Computed values

Gd2Co2Br (space group P-6m2) / DFT-r2SCAN / ΔHf: -0.70 eV atom⁻¹
Ca3Pd2Al3 (space group Pnma) / DFT-r2SCAN / ΔHf: -0.60 eV atom⁻¹